Calculated properties

DFT-LDA gives tetragonal Hf₂MoPt (space group P4/mmm, no. 123) a density of states within about 0.2 eV of the Fermi energy of 0.662 states/eV per atom and a Fermi-surface average of v_F of 4.080 10⁵ m/s. GGA-PBEsol gives rhombohedral Cr₅Al₂CN₂ (space group R3̄m, no. 166) (with the lattice vectors of Ti₅Al₂CN₂) a density of states within about 0.2 eV of the Fermi energy of 0.736 states/eV per atom, an electron spin polarization in an energy window around E_F of 12.13 % and a highest spin moment of any atom of 2.142 μB. LDA (VWN) predicts that cubic Ti₃Si (space group Fm3̄m, no. 225) (remark: doubtful: the smearing may have much effect on the result) has a density of states within about 0.2 eV of the Fermi energy of 1.722 states/eV per atom, an electron spin polarization in an energy window around E_F of -4.61 % and a highest spin moment of any atom of 0.160 μB. OFR2 gives tetragonal Pt₅Zn (space group P4/mmm, no. 123) a density of states within about 0.2 eV of the Fermi energy of 1.239 states/eV per atom. GGA-PBEsol predicts that TiNbWRu3 (space group P4mm) has a density of states within about 0.2 eV of the Fermi energy of 0.894 states/eV per atom. BLYP predicts that tetragonal Hf₄Pd₅In (space group P4/mmm, no. 123) has a density of states within about 0.2 eV of the Fermi energy of 0.797 states/eV per atom. r²SCAN predicts that tetragonal Ti₂VPtN (space group P4/mmm, no. 123) has a density of states within about 0.2 eV of the Fermi energy of 0.580 states/eV per atom. GGA-PBEsol gives tetragonal Y₂CoNi₄Si₃ (space group P4̄m2, no. 115) (+2% strain along the [100] axis, no transverse cell relaxation) a density of states within about 0.2 eV of the Fermi energy of 0.826 states/eV per atom, an electron spin polarization in an energy window around E_F of -21.32 %, a highest spin moment of any atom of 1.541 μB, an energy relative to the unstrained structure of 3.942 meV/atom and a σ (uniaxial, tension positive) of 4.486 GPa. OFR2 gives hexagonal LuAu₂ (space group P6/mmm, no. 191) (+3.6% uniaxial deformation along [0001]) a density of states within about 0.2 eV of the Fermi energy of 0.567 states/eV per atom, a Fermi-surface average of v_F of 6.063 10⁵ m/s and a σ (uniaxial, tension positive) of 3.343 GPa. OFR2 gives hexagonal Co₄PdPt₃ (space group P6̄m2, no. 187) a density of states within about 0.2 eV of the Fermi energy of 0.950 states/eV per atom, an electron spin polarization in an energy window around E_F of -65.37 % and a highest spin moment of any atom of 1.965 μB. vdW-DF3-opt2 gives trigonal Pt₂ZnSi₂ (space group P3̄m1, no. 164) (at 8 GPa) a density of states within about 0.2 eV of the Fermi energy of 0.304 states/eV per atom. HISS gives Zr2AuNiCu2In2 (space group P-4m2) a density of states within about 0.2 eV of the Fermi energy of 0.184 states/eV per atom. r2SCAN+SOC predicts that tetragonal HfV₂In (space group P4/mmm, no. 123) (with the lattice vectors of HfZr₂In) has a density of states within about 0.2 eV of the Fermi energy of 1.022 states/eV per atom, a highest spin moment of any atom of 2.180 μB and a highest atom-resolved orbital moment m_L in absolute value of 0.050 μB. GGA-PBEsol predicts that tetragonal TiNbO₄ (space group I4̄m2, no. 119) (under +4.5% shear between [100] and [001]) has a density of states within about 0.2 eV of the Fermi energy of 0.612 states/eV per atom, an electron spin polarization in an energy window around E_F of 52.55 %, a highest spin moment of any atom of 0.393 μB, an energy relative to the unstrained structure of 2.243 meV/atom and a shearing stress of 1.339 GPa. r²SCAN gives monoclinic CrPtPdNi (space group P2/m, no. 10) (remark: not the ground state) a density of states within about 0.2 eV of the Fermi energy of 1.117 states/eV per atom, a Fermi-surface average of v_F of 3.348 10⁵ m/s, an electron spin polarization in an energy window around E_F of 24.00 % and a highest spin moment of any atom of 3.458 μB. optPBE-vdW predicts that Ag3Al5 (space group Cm) (-1% biaxial strain in the (001) plane) has a density of states within about 0.2 eV of the Fermi energy of 0.260 states/eV per atom. DFT-LDA predicts that tetragonal TiHfCN (space group P4/mmm, no. 123) has a density of states within about 0.2 eV of the Fermi energy of 0.279 states/eV per atom and a Fermi-surface average of v_F of 6.952 10⁵ m/s. rMS-RPBEl gives TaMo3Rh2Co2 (space group Fmm2) a density of states within about 0.2 eV of the Fermi energy of 0.714 states/eV per atom. GGA-PBEsol predicts that hexagonal Hf₆CoGa₂ (space group P6̄2m, no. 189) (at 12 GPa) has a density of states within about 0.2 eV of the Fermi energy of 1.015 states/eV per atom. r2SCAN+SOC predicts that rhombohedral CuInSn₆ (space group R3̄, no. 148) (-2.4% uniaxial deformation along [11̄00]) (remark: doubtful) has a density of states within about 0.2 eV of the Fermi energy of 0.378 states/eV per atom. PBEsol+SOC predicts that hexagonal CrS (space group P6₃/mmc, no. 194) ((0001) plane strained biaxially by +1.2%) has a density of states within about 0.2 eV of the Fermi energy of 0.726 states/eV per atom, a highest spin moment of any atom of 2.377 μB and a highest atom-resolved orbital moment m_L in absolute value of 0.018 μB. Experiment gives unstrained CrS (C2/c) an ordered moment of 3.4 μB (for Cr, 77 K). WC gives tetragonal Nb₅Pd (space group P4/mmm, no. 123) a density of states within about 0.2 eV of the Fermi energy of 1.096 states/eV per atom. DFT-LDA gives tetragonal MnZn₂ (space group P4/mmm, no. 123) (remark: not the ground state) a density of states within about 0.2 eV of the Fermi energy of 0.873 states/eV per atom, a Fermi-surface average of v_F of 3.300 10⁵ m/s, an electron spin polarization in an energy window around E_F of -56.64 % and a highest spin moment of any atom of 2.566 μB. HSE gives tetragonal Mn₂PtPdNi₂ (space group P4/mmm, no. 123) (at 2 GPa) a density of states within about 0.2 eV of the Fermi energy of 0.334 states/eV per atom, an electron spin polarization in an energy window around E_F of -34.96 % and a highest spin moment of any atom of 4.085 μB.